CeHg2Sr in P4/mmm
functional: HISS
remark: doubtful: it includes the strain energy of another functional's geometry
mixing energy relative to CeHg and SrHg in the Pm-3m structure: 337.5 meV/atom